| Compound | Space group | Theory | Valence-band separation Ev1 − Ev2 [eV] |
|---|---|---|---|
| RbYF4 | Cmcm, no. 63 | r²SCAN | 0.00 |
| In2TeSe2 | I41md | r²SCAN+rVV10 | 0.00 |
| C30H36Br2N2O4 | P-1, no. 2 | r²SCAN+rVV10 | 0.13 |
| LaNiN3 | C2/m, no. 12 | r²SCAN | 0.75 |
| δ-zinc dicyanoaurate(I) | - | r²SCAN | 0.00 |
| C15H18N2O2 | P1, no. 1 | r²SCAN+rVV10 | 0.03 |
| Ca6SbAs3 | Cmc2_1, no. 36 | r²SCAN+rVV10 | 0.00 |
| Mg5Te4S | P3m1, no. 156 | r²SCAN+rVV10 | 0.00 |
| RbGaH2AsO4F3 | C2/c, no. 15 | r²SCAN | 0.00 |
| CH6N2OS | P21/c | r²SCAN+rVV10 | 0.00 |
| CuInZrSe3 | Cmcm, no. 63 | r²SCAN | 0.04 |
| Cu4(NH3)(CN2)2 | P6_3mc, no. 186 | r²SCAN | 0.00 |